{"formula": "Al1 Fe7 Ni2", "sg": "P4/mmm", "xc": "r²SCAN", "remark": "the magnetic order is undecided", "maximum magnetic moment on an individual atom [Bohr magnetons]": 3.01, "J_s [T]": 0.00, "magnitude of the spin polarisation P at the Fermi energy [%]": 0.00, "lowest energy among non-FM spin configurations, referenced to FM [meV per magnetic atom]": -2}